{"compound": "Ir(111)-(2×2) with 0.25 ML of O in fcc sites", "system": "surface O atom (bonded to Ir, and to C and Ir of the adsorbate; 0.8 Å above the adsorbate-free surface's top heavy atom) beside intact adsorbed (1,3-cyclohexadiene)(methylcyclopentadienyl)iridium, areal coverage of 0.98 per square nanometer", "method": "r2SCAN+rVV10", "remark": "partly dissociated, with a bond stretched by over 18%; a bond of the surface opens", "interatomic distance between bonded O and Ir atoms [Å]": 2.07, "d(O–C_ads) [Å]": 1.45, "d(O–Ir_ads) [Å]": 2.12}